{"formula": "a vacancy of Se beside a vacancy of Se in the same plane in free-standing monolayer 2H-MoSe2", "xc": "rev-vdW-DF2", "lowest-energy charge state for a mid-gap Fermi level [e]": 0.00}
{"formula": "gaseous Fe(CO)3(CNMe)⁺", "case": "doublet, cation of: tricarbonyl(methyl isocyanide)iron", "xc": "B2GP-PLYP-D3(BJ)//ωB97X-D3(BJ)", "remark": "a ground state's spin is unsure", "ΔEel(doublet → quartet) [eV]": 0.35}
{"formula": "(2×2)-O_hcp/Ru(0001) at θ_O = 0.25", "case": "N atom (in N2; bonded to N) of reacted N2O (split into N2 (on Ru) and O (on Ru)), surface concentration Γ = 0.99 nm⁻²", "xc": "r2SCAN+rVV10", "remark": "other products may be lower", "N–N bond length [angstrom]": 1.11, "vertical distance above the highest heavy atom of the adsorbate-free surface [angstrom]": 1.9}
{"formula": "amorphous indium zinc oxide with an atomic In:Zn ratio of 1:3", "case": "O atom (bonded to 3 In and 1 Zn; 3.41 Å from the defect) at an O vacancy holding one H (charge -1; as H on metal; the missing O was bonded to 2 In and 2 Zn; nearest metals Zn at 1.8 Å, In at 2.0 Å, In at 2.3 Å, Zn at 2.4 Å and Zn at 3.3 Å)", "xc": "LAK on r2SCAN geometries", "remark": "such values missed their lab check; a learned potential made the glass; it may ionize in a larger cell; metals trap two of the electrons, and in HSE06 such forms are almost never as stable as charge +1; the sign means little, as η is near 1", "nuclear quadrupole coupling constant C_Q of ¹⁷O [MHz]": 1.31}
{"formula": "PH₃/NiAl(110) with mixed Al/Ni termination", "xc": "rev-vdW-DF2", "remark": "this method missed its lab check on binding energies", "free energy of adsorption with harmonic vibrational contributions at 200 °C and 10 Pa [eV]": 0.23, "free energy of adsorption with harmonic vibrational contributions at 300 °C and 10 Pa [eV]": 0.45, "free energy of adsorption with harmonic vibrational contributions at 400 °C and 10 Pa [eV]": 0.67}
{"formula": "amorphous indium gallium oxide with an atomic In:Ga ratio of 2:1", "case": "O atom (bonded to 3 In and 1 Ga; 3.20 Å from the defect) at an O vacancy (charge 0; the missing O was bonded to 1 In and 2 Ga; nearest metals In at 1.7 Å, Ga at 1.8 Å, Ga at 2.5 Å, Ga at 3.3 Å and In at 3.4 Å)", "xc": "LAK on r2SCAN geometries", "remark": "such values missed their lab check; a learned potential made the glass; includes a lasting rearrangement of the glass", "nuclear quadrupole coupling constant C_Q of ¹⁷O [MHz]": 3.07}
{"formula": "double Sc-for-Al substitution, as a pair, at the (101̄0)-plane 180° domain wall in wurtzite AlN", "case": "zigzag inversion domain boundary IDB*, charge state 0, defect at fractional coordinates (0.333, 0.667, 0) and (-0.333, 0.333, -0.5) of the non-polar parent cell, one defect per 93 Å² of wall", "xc": "r2SCAN on r2SCAN+rVV10 geometries", "remark": "not checked against measurements", "defect binding energy at the domain wall, where positive values favor binding [eV]": 0.144, "magnitude of the energy change of the defect from one domain to the other [eV]": 0.000}
{"formula": "amorphous HfO2 with 6.7 OH per nm²", "case": "tetrakis(tert-butoxo)hafnium adsorbed on a full inhibitor layer of aniline (bound by aniline + OH* → C6H6N* + H2O; 4.2 per nm²), less one molecule per cell,, 1.19 nm² cell", "xc": "transition-state theory on optB88-vdW//r2SCAN+rVV10", "remark": "not checked against measurements; crowded by its periodic images; one patch of a glass that a learned potential made; with estimated vibrations", "Arrhenius Ea for molecular desorption at 250 °C [eV]": 1.40, "log10 of the rate constant for non-dissociative desorption in s⁻¹ at 150 °C": 4.1, "log10 of the rate constant for non-dissociative desorption in s⁻¹ at 250 °C": 7.3, "log10 of the rate constant for non-dissociative desorption in s⁻¹ at 350 °C": 9.5}
{"formula": "aqueous Si(CH3)2(OH)-CH3", "case": "before any attack on the bond shown by the dash", "xc": "B3LYP-D4/C-PCM", "internuclear distance of the scissile Si–C bond to the leaving group [angstrom]": 1.867}
{"formula": "GaAs", "sg": "F-43m", "case": "in tension along [100], other stresses relaxed", "xc": "r2SCAN", "length of the most stretched Ga–As bond at 12.5% tensile strain [angstrom]": 2.518, "length of the most stretched Ga–As bond at 15% tensile strain [angstrom]": 2.535, "length of the most stretched Ga–As bond at 17.5% tensile strain [angstrom]": 2.553, "length of the most stretched Ga–As bond at 20% tensile strain [angstrom]": 2.573, "length of the most stretched Ga–As bond at 22.5% tensile strain [angstrom]": 2.593, "length of the most stretched Ga–As bond at 25% tensile strain [angstrom]": 2.612}
{"formula": "ZrHfO₄", "sg": "No. 2", "case": "Cu(Hf) center, ordered alloy", "xc": "DD-RSH-CAM", "remark": "the carriers may be the host's own; a charge may not be stable; a further charge may be stable; this method missed its lab check", "most positive stable charge state [e]": 3}
{"formula": "Pd₉Hf₅P₇", "sg": "No. 38", "case": "r2SCAN cell and atomic positions, with b > c > a", "xc": "PBEsol", "Sharvin conductance per unit area through the (111) plane [×10¹⁵ S/m²]": 0.155}
{"formula": "InGaZnO₄ (amorphous)", "case": "O atom (bonded to 2 In, 1 Ga and 1 Zn; 2.89 Å from the defect) at interstitial H (charge -1; as H on metal; nearest metals Ga at 1.8 Å, In at 1.9 Å, Ga at 2.7 Å, Zn at 3.0 Å and In at 3.1 Å)", "xc": "r2SCAN", "remark": "such values missed their lab check; a learned potential made the glass; usually not the lowest form at this charge", "nuclear quadrupole coupling constant C_Q of ¹⁷O [MHz]": 3.51, "asymmetry parameter of the nuclear quadrupole interaction": 0.43}
{"formula": "reactant complex of the gas-phase protolysis Rh(C2H4)2Cp + HCOOH → Rh(C2H4)2(HCOO) + CpH", "case": "singlet state", "xc": "PBE0-D3(BJ)//ωB97X-D3(BJ)", "remark": "not checked against measurements", "relative enthalpy at 298 K (vs. separated reactants) [kJ/mol]": -36.5}
{"formula": "gas-phase reaction MoCp2 + HOSiH2OSiH2OH → MoH(OSiH2OSiH2OH)Cp2", "case": "second reactant: a molecular model of a pair of neighbouring silanols; surface modeled: silica", "xc": "r2SCAN-D4//ωB97X-D3(BJ)", "remark": "not checked against measurements; a proton relay through the neighboring OH wasn't searched, and can be far lower", "ΔH‡(298 K) relative to separated reactants on the singlet surface [kJ/mol]": -14.7}
{"formula": "PtCaSi", "sg": "No. 62", "case": "r2SCAN-relaxed structure, b < a < c", "xc": "PBEsol + Boltzmann transport with a constant mean free path", "remark": "not checked against measurements", "orbital contribution to the transverse MR ratio (3-axis avg., B·λ = 100 T·nm) [%]": 1.8, "orbital contribution to the transverse MR ratio (3-axis avg., B·λ = 1000 T·nm) [%]": 39, "orbital LMR at B × MFP = 100 T nm (mean of three axes) [%]": 0.83, "orbital LMR at B × MFP = 1000 T nm (mean of three axes) [%]": 19}
{"formula": "clean NiSi(010) (Pnma setting, b the shortest axis)", "case": "surface Ni atom (bonded to 4 Si, and to Cl of the adsorbate; 0.2 Å above the adsorbate-free surface's top heavy atom; one of 2 alike) beside intact adsorbed SiCl4, surface concentration Γ = 0.89 nm⁻²", "xc": "r2SCAN on r2SCAN+rVV10 geometries", "remark": "the thin slab distorts; the surface is metastable, as it has a lower form; at best metastable, as a reacted form is lower", "Bader charge on Ni in the ground state [e]": -0.31, "Bader atomic charge q(Ni) in the core-hole final state, hole charge counted [e]": 0.05, "spread of the Ni 2p3/2 initial-state shifts across like atoms (highest minus lowest) [eV]": 0.06}
{"formula": "amorphous indium gallium oxide with an atomic In:Ga ratio of 3:1", "case": "O atom (of a hydroxyl; neighbours In at 2.20 Å (which has 6 O), In at 2.27 Å (6 O), In at 2.37 Å (5 O); H at 0.977 Å; 0.98 Å from the defect) at interstitial H (charge +1; as a hydroxyl; nearest metals In at 2.5 Å, In at 2.7 Å, In at 2.7 Å, In at 2.9 Å and In at 3.2 Å)", "xc": "r2SCAN with a full core hole", "remark": "such values missed their lab check; a learned potential made the glass", "O K-edge NEXAFS onset shift referenced to the same atom without the defect [eV]": 2.29, "O K-edge NEXAFS centroid shift referenced to the same atom without the defect [eV]": 1.04}
{"formula": "AlN(101̄0) with all Al on-top sites singly occupied by NH₂ and all N on-top sites by H", "case": "band of the N-H stretch of hydrogen-bonded NH2 bonded to Al (one mode per cell) at the reacting site after the step N-H* + HfCl4 → N-HfCl3* + HCl, cell covering 0.9 square nanometres", "xc": "PBEsol", "remark": "not checked against measurements; the product may have lower forms; rough, from few k-points", "IR intensity per cell summed over both in-plane directions [km/mol]": 740}
{"formula": "amorphous HfO2 on monolayer MoS2", "case": "O atom (bonded to 1 H at 0.96 Å and 2 Hf at 2.12 to 2.18 Å; 1.2 Å into the amorphous HfO2 from the interface) in a stack", "xc": "HSE06 on HSE06+D3(BJ) geometries", "remark": "one small model of the interface", "ground-state IAO charge of O [e]": -0.78}
{"formula": "O vacancy near the monoclinic-HfO₂(001)/amorphous-SiO₂ interface", "case": "layer: amorphous SiO₂, distance from interface 2: 1.9 Å, bonded atoms: 2 Si", "xc": "TASK", "remark": "one site in one model; a nearby site is lower; a lower state of another sort isn't counted; the same calculation in HSE06 missed its lab check", "trap level Et(+2/0) above EV of monoclinic HfO₂ [eV]": 1.92}
{"formula": "Co_6 cluster on 1L-WSe₂", "case": "most stable three-dimensional or standing geometry", "xc": "r2SCAN+rVV10", "r_min(Co-Co) within the cluster [angstrom]": 2.27, "shortest interatomic distance to Se in the surface [angstrom]": 2.26, "Bader net charge on the supported cluster (positive = electron-deficient) [e]": 0.67, "net spin magnetisation of the cluster by Hirshfeld partitioning [μ_B]": 10.3, "adhesion energy of the cluster to the support, without cluster relaxation energy (positive = attractive) [eV]": 3.26}
{"formula": "Al(CH₃CH(CH₃)O)(C₂H₅)* → Al(C₂H₅)* + CH₃CH(CH₃)O* on the Al-terminated Al₃Ti(110) surface", "xc": "optB88-vdW//rev-vdW-DF2", "remark": "the same calculation in rev-vdW-DF2 missed its lab check; the saddle has no imaginary mode on a rigid slab", "barrier height from the adsorbed reactant to the transition state [eV]": 0.53}
{"formula": "CuAu-I AlGaAs₂", "case": "Pᵢ center, ordered alloy", "xc": "DD-RSH-CAM", "remark": "a lower state may be missing; this method missed its lab check", "transition level ε(+/-) measured from the VBM [eV]": 0.92, "transition level ε(+/-) measured down from the CBM [eV]": 1.12}
{"formula": "adsorbate-free Cu (111) facet", "case": "O atom (bonded to H, and to 3 Cu of the surface) of intact adsorbed OH, surface concentration Γ = 1.14 nm⁻²", "xc": "RPBE ΔSCF on r2SCAN+rVV10 geometries", "oxygen 1s electron binding energy below the Fermi level after calibration against a single experimental peak [eV]": 531.17}
{"formula": "gaseous Rh(C5Me5)(CO)", "case": "name: carbonyl(pentamethylcyclopentadienyl)rhodium", "xc": "r2SCAN-D4//ωB97X-D3(BJ)", "remark": "not checked against measurements; a ground state's spin is unsure", "IE_v [eV]": 6.04, "adiabatic IP [eV]": 5.91, "vertical electron affinity (VEA) [eV]": 0.97, "EA_ad [eV]": 1.37}
{"formula": "gaseous RhCl(PF3)", "xc": "ωB97X-D3(BJ)", "net dipole moment [D]": 4.16}
{"formula": "amorphous-phase HfF₄", "case": "reaction Hf(NH3)* + NH3(g) → Hf(NH3)2* at a top Hf atom (originally bonded to 6 F), simulation cell with a 1.39 nm² cross-section parallel to the surface", "xc": "r2SCAN+rVV10", "remark": "not checked against measurements; one site of one small amorphous model", "reaction energy of ligand uptake [eV]": -1.17}
{"formula": "Si₀.₅Ge₀.₅(100)-(2×1) with the dangling bond of each dimer atom saturated by one Cl", "case": "reaction Cl* + Si2H6 → SiH3* + SiH3Cl, at a gas pressure of 10 Pa, in a 1.22 nm² simulation cell", "xc": "transition-state theory on optB88-vdW//r2SCAN+rVV10", "remark": "r2SCAN+rVV10 missed its lab check on sticking probabilities; a lower, reacted state exists; one random arrangement of the alloy; with estimated vibrations", "log10 k_fwd (k_fwd in s⁻¹, adsorbed reactant) at 250 °C": -5.1}
{"formula": "the reaction C2* → 2 C* on Si-terminated C54-TiSi2(111)", "xc": "harmonic transition-state theory on rev-vdW-DF2", "remark": "this method missed its lab check on barriers; the surface itself rearranges", "log10 kb (s⁻¹ per site, unit coverages) at 300 °C": 0.0}
{"formula": "the reaction MoCl5(g) + Si2Cl6(g) + 11/2 H2(g) → MoSi2(s) + 11 HCl(g)", "xc": "RPBE//rev-vdW-DF2", "remark": "this method missed its lab check, putting depositions too far uphill", "reaction energy (electronic) [eV]": 3.10, "free energy of reaction, ΔGr, at 200 °C and a partial pressure of 1 bar for each gas [eV]": 0.69, "free energy of reaction, ΔGr, at 300 °C and a partial pressure of 1 bar for each gas [eV]": 0.19, "free energy of reaction, ΔGr, at 400 °C and a partial pressure of 1 bar for each gas [eV]": -0.30}
{"formula": "V₂Nb₄Si₅", "sg": "No. 72", "case": "r2SCAN-optimized geometry with lattice parameters c < a < b", "xc": "r2SCAN + SOC", "mean Fermi velocity vF [×10⁵ m/s]": 2.79}